r²SCAN+rVV10 predicts that C7H6CoN4 (C2/c) has a 44 component of the elastic stiffness tensor in Voigt notation of 3.7 GPa, a 55 component of the elastic stiffness tensor in Voigt notation of 10.9 GPa, a 66 component of the elastic stiffness tensor in Voigt notation of 3.4 GPa, a 15 component of the elastic stiffness tensor in Voigt notation of 4.8 GPa, a 25 component of the elastic stiffness tensor in Voigt notation of 4.5 GPa and a 35 component of the elastic stiffness tensor in Voigt notation of 0.2 GPa.
r²SCAN+rVV10 gives Na2SO4·8H2O (P-1) a 44 component of the elastic stiffness tensor in Voigt notation of 11.0 GPa, a 55 component of the elastic stiffness tensor in Voigt notation of 13.9 GPa, a 66 component of the elastic stiffness tensor in Voigt notation of 15.1 GPa, a 14 component of the elastic stiffness tensor in Voigt notation of 0.6 GPa, a 15 component of the elastic stiffness tensor in Voigt notation of 0.0 GPa and a 16 component of the elastic stiffness tensor in Voigt notation of 0.3 GPa.